[r²SCAN+rVV10] chromium(II) hydrazinium sulfate (Cr(N2H5)2(SO4)2) (P-1): distance to the convex hull = 143 meV atom⁻¹, cohesive energy of the solid = 3.93 eV atom⁻¹, ρ = 2.42 g/cm³
[r²SCAN+U] Mg30ZnTiO32 (P4/mmm): magnetization = 0.039 T
[r²SCAN+U] Cr2PaTiO8 (I-4m2): m(Pa) = 0.05 μ_B, m(Ti) = 0.14 μ_B
[r²SCAN+U] chromium uranate (CrUO4) (Pbcn): effective mass of electrons along the crystallographic a axis = 5.6 m_0, electron effective mass me* along the c direction = 7.8 m_0, electron m* (∥ b) = 31 m_0
[r2SCAN] BaCo4Sb12 skutterudite: net spin moment = 0.1 μ_B/atom
[r²SCAN+U] BaMo2O2(P2O7)2 (P2_1/c): energy separation to the next valence band of the same spin = 0.00 eV
[r²SCAN + SOC] NaTi2N3 (Cmcm): valence-band spin-splitting energy = 0.00 meV, linear-in-k valence-band spin-splitting parameter = 0.00 eV Å, spin-orbit-induced spin splitting in the conduction band = 0.00 meV, k-linear conduction-band spin-splitting coefficient = 0.00 eV Å
[r²SCAN+rVV10] tellurium disulfide (TeS2) (R-3m): shear modulus = 17.3 GPa, Young's modulus (Y) = 44.1 GPa, Poisson's ratio ν = 0.27, ρ = 4.25 g/cm³, bulk modulus = 26.5 GPa, universal anisotropy index (5G_V/GR + KV/KR − 6) = 4.1
[r²SCAN+rVV10] La6NiTe2 (P-62m): theoretical Eg = 0.0 eV
[r2SCAN] Ca2RhZn6 (P-3m1): Ca 3d partial density of states at the Fermi level per eV per Ca atom = 0.43, Rh 4d partial density of states at the Fermi level per eV per Rh atom = 0.44, Zn 3d partial density of states at the Fermi level per eV per Zn atom = 0.008
[r²SCAN+U] Mn11Fe(PO4)12 (Pm): B/G = 1.42, vl = 5.17 km s⁻¹, speed of sound (transverse waves) = 3.12 km s⁻¹, average acoustic velocity = 3.45 km s⁻¹, Debye temperature TD = 454 K, κ_min = 1.2 W/(m K)
[r²SCAN+rVV10] CeErSe3 (Cmcm): electron effective mass = 0.57 m_0
[r2SCAN] Ti3Fe2Pd (P4/mmm): net spin moment = 0.0 μ_B/atom
[HSE06] NaCa2MoF8 (Cmmm): theoretical smallest direct gap = 4.93 eV
[r2SCAN] olivine-type CaYGaO4: gallium electric field gradient (Vzz) = -5.89 ×10²¹ V/m², EFG asymmetry (Ga) = 0.17, modulus of the gallium nuclear quadrupole coupling e²Qq/h = 24.4 MHz, max. NQR freq. (Ga) = 12.2 MHz
[r2SCAN] AuIr(SO4)2 (C2/m): effective mass of electrons in the [101] direction = 0.60 m_0, electron m* (∥ b) = 0.62 m_0
[r2SCAN] Zr5In (P-62m): interband imaginary permittivity ε″ at 0.5 eV = 57, interband imaginary permittivity ε″ at 0.75 eV = 68, interband imaginary permittivity ε″ at 1 eV = 51, interband imaginary permittivity ε″ at 1.25 eV = 45, interband imaginary permittivity ε″ at 1.5 eV = 36, interband imaginary permittivity ε″ at 2 eV = 26
[r²SCAN+rVV10] AgBSe2 (P2_1): b-axis hole effective mass = 1.0 m_0, hole mass along an axis tilted 2° from [10−1] = 2.1 m_0, hole mass along an axis tilted 14° from [101] = 3.9 m_0
[r2SCAN] Pa2S5 (C2/c): electron effective mass = 6.10 m_0
[r²SCAN+U+rVV10] MnSiF6·6H2O (P-3): depth of the other spin channel's band edge below the valence band maximum = 2.22 eV, energy separation between the spin-up and spin-down conduction band minima = 0.17 eV
[r²SCAN+rVV10] HgGa4Sb4Te (R3m): energy separation ΔE to the next valence band = 0.00 eV
[r²SCAN shifted to the HSE06 gap] CuSc5S8 (F-43m): optical absorption coefficient for vertical transitions at a wavelength of 589 nm = 0.058 per μm, limiting efficiency of a 0.5-micrometre-thick solar cell based on the direct absorption spectrum = 18.2 %
[r²SCAN+U] CsLiMoF6 (C2): distance to the convex hull = 25 meV atom⁻¹, ρ = 3.57 g/cm³
[r2SCAN] HfZrZn2Ga (Amm2): small-sphere absorption in water over the 400–700 nm range = 13 μm²/μm³, small-sphere absorption in water over the 700–1350 nm range = 5.5 μm²/μm³